gallium aluminum nitride GaAl3N4 (Pmn21), (210) surface plane by r2SCAN -> E_surf 2.27 J/m^2
gallium sesquioxide (Ga2O3) (P-3m1) by G0W0@r2SCAN -> calculated electronic energy gap Eg in the G0W0 approximation 2.61 eV [experimental value: Ga2O3 (β, C2/m): band gap 4.7 eV]
Ag16AuB15O32 (P1) by r2SCANh -> net spin moment 0.00 μB/atom
rhodium vanadium sulfide RhV4S8 (P-1), (1-10) surface plane by r2SCAN (remark: on (1−10), next to Rh) -> r2SCAN activation energy for dissociation of adsorbed H2 0.22 eV, r²SCAN transition state energy for dissociative chemisorption of H2 -0.27 eV, r2SCAN energy of H2 fragments coadsorbed on neighboring sites -0.46 eV
chromium silicide Cr2Si (Fddd) by revTPSS -> density 6.37 g/cm3, density of states at the Fermi level 0.76 per eV per atom
CuZnGa2Al(NH3)Se5S (Pmn21) by rev-vdW-DF2 -> density 4.26 g/cm3, energy relative to the most stable decomposition products 55 meV atom⁻¹
MgGa2SiN4 (Pmn21) by r2SCAN+rVV10 -> shear modulus μ 112 GPa, Young's modulus 282 GPa
thallium neodymium telluride TlNd4Te3 (I4/mmm) by r2SCAN+rVV10 -> crystal elongation from the Wulff construction 1.05, Wulff shape flatness 1, percentage area of the main crystallographic form in the equilibrium habit 64 %, weighted surface energy γ̄ (Wulff shape) 0.69 J/m^2, energy of formation for a particle 5 nanometres in size -1.258 eV/atom
barium hafnium tin sulfide BaHf2SnS6 (P21/m), (10-1) surface plane by r2SCAN+rVV10 -> E_surf 0.50 J/m^2
Zr3AsS4 (R-3m) by r2SCAN -> net spin moment 0.00 μB/atom
Zr8N5 (P-4m2) by r2SCAN -> net spin moment 0.00 μB/atom
scandium hafnium carbide Sc4Hf2C5 (C2/m) by PBEsol -> B0 140 GPa